Calculated properties

## AgCuAu2Sn2 in No. 71, +1.5% uniaxial strain along [001]
PBE results
d_max from Sn to its first coordination shell: 3.136 Å

## PdSn4 in No. 68, -1% uniaxial strain along [001]
r²SCAN results
d_max from Sn to its first coordination shell: 2.805 Å
mean lateral strain ε_lat: 0.322 %

## AgCu5Sn2 in No. 6, +0.5% biaxial strain in the (001) plane
LDA results
d_max from Sn to its first coordination shell: 2.940 Å
ε_⊥ (normal to the (001) plane): -0.650 %

## tin monoxide, two-dimensional (2D) nanosheet, -1.6% biaxial strain in its plane
PBEsol results
remark: doubtful
d_max from Sn to its first coordination shell: 2.163 Å

## SnWO5 in No. 31, -4.5% biaxial strain in the (010) plane
r²SCAN results
d_max from Sn to its first coordination shell: 1.995 Å
ε_⊥ (normal to the (010) plane): 2.069 %

## ordered Sn0.125Ge0.125Si0.75 in No. 38, -1.6% uniaxial strain along [010]
r²SCAN results
d_max from Sn to its first coordination shell: 2.524 Å
mean lateral strain ε_lat: 0.327 %

## ZnSnO2 in No. 6, at 8 GPa
r²SCAN results
d_max from Sn to its first coordination shell: 2.240 Å
relative volume change: -11.80 %

## Sn2SSe in Pmm2, +0.75% uniaxial strain along [001]
PBE results
d_max from Sn to its first coordination shell: 3.271 Å
mean lateral strain ε_lat: -0.174 %

## ordered Sn0.0625Ge0.3125Si0.625 in No. 1, -1.2% uniaxial strain along [010]
PBEsol results
d_max from Sn to its first coordination shell: 2.563 Å
mean lateral strain ε_lat: 0.258 %

## Sn3GeO8 in Immm, -1.5% uniaxial strain along [010]
PBE results
d_max from Sn to its first coordination shell: 2.110 Å
mean lateral strain ε_lat: 0.225 %

## ordered Sn0.5Ge0.5 in No. 12, +4.5% biaxial strain in the (010) plane
PBEsol results
d_max from Sn to its first coordination shell: 3.322 Å
ε_⊥ (normal to the (010) plane): -7.877 %

## ordered Sn0.5Si0.5O2 in No. 65, +0.75% biaxial strain in the (010) plane
PBEsol results
d_max from Sn to its first coordination shell: 2.077 Å
ε_⊥ (normal to the (010) plane): -0.168 %

## ordered Sn0.75Ge0.25 in No. 12, -0.75% uniaxial strain along [100]
PBEsol results
d_max from Sn to its first coordination shell: 3.119 Å
mean lateral strain ε_lat: 0.264 %

## ZnB4Sn in No. 47, at 8 GPa
PBEsol results
d_max from Sn to its first coordination shell: 2.562 Å
relative volume change: -5.249 %

## CuSnZn2O4 in No. 12, +1.5% biaxial strain in the (001) plane
PBE results
d_max from Sn to its first coordination shell: 2.147 Å
ε_⊥ (normal to the (001) plane): -1.095 %

## LuGaSn in No. 74, at 4.5 GPa
PBE results
d_max from Sn to its first coordination shell: 3.421 Å
relative volume change: -7.299 %

## ordered Sn0.5GeSi1.5N4 in No. 5, -0.8% biaxial strain in the (001) plane
r²SCAN results
d_max from Sn to its first coordination shell: 1.984 Å
ε_⊥ (normal to the (001) plane): 0.510 %

## SnSi5C6 in No. 5, at 15 GPa
r²SCAN results
d_max from Sn to its first coordination shell: 2.089 Å
relative volume change: -6.137 %

## Cu6GaSn in No. 25, +1.6% biaxial strain in the (001) plane
PBEsol results
d_max from Sn to its first coordination shell: 2.712 Å
ε_⊥ (normal to the (001) plane): -1.702 %

## PdNiSn2 in Pmc21
PBEsol results
d_max from Sn to its first coordination shell: 2.885 Å

## Ba2TiSnO6 in No. 25, +1% biaxial strain in the (010) plane
PBEsol results
d_max from Sn to its first coordination shell: 2.077 Å
ε_⊥ (normal to the (010) plane): -0.625 %

## cadmium metastannate in No. 12, -1.2% uniaxial strain along [010]
r²SCAN results
d_max from Sn to its first coordination shell: 2.230 Å
mean lateral strain ε_lat: 0.379 %

## Cu2CdSnTe2S2 in No. 42, +1% biaxial strain in the (001) plane
PBEsol results
d_max from Sn to its first coordination shell: 2.749 Å
ε_⊥ (normal to the (001) plane): -1.284 %

## Pb2HfSnO6 in No. 25, +1.6% uniaxial strain along [100]
PBEsol results
d_max from Sn to its first coordination shell: 2.121 Å
mean lateral strain ε_lat: -0.386 %

## Cd2SnMgO4 in Pmm2, +1.6% biaxial strain in the (001) plane
PBE results
d_max from Sn to its first coordination shell: 2.274 Å
ε_⊥ (normal to the (001) plane): -2.630 %

## SnSi11 in C222
r²SCAN results
d_max from Sn to its first coordination shell: 2.830 Å

## Sn2Si2CGe3 in No. 38
PBEsol results
d_max from Sn to its first coordination shell: 2.529 Å

## HfSn3O8 in No. 47, +1.5% biaxial strain in the (010) plane
PBEsol results
d_max from Sn to its first coordination shell: 2.110 Å
ε_⊥ (normal to the (010) plane): -0.612 %

## SnSi2Ge3 in No. 44, +1.2% biaxial strain in the (001) plane
PBE results
d_max from Sn to its first coordination shell: 2.688 Å
ε_⊥ (normal to the (001) plane): -0.897 %

## Sn2PI in Pmc21, -1.5% biaxial strain in the (100) plane
rev-vdW-DF2 results
d_max from Sn to its first coordination shell: 2.685 Å
ε_⊥ (normal to the (100) plane): 1.198 %

## La2IrSn4 in No. 38, +2% biaxial strain in the (010) plane
PBEsol results
d_max from Sn to its first coordination shell: 3.330 Å
ε_⊥ (normal to the (010) plane): -1.681 %

## SnGe2O6 in No. 21
r²SCAN results
d_max from Sn to its first coordination shell: 1.927 Å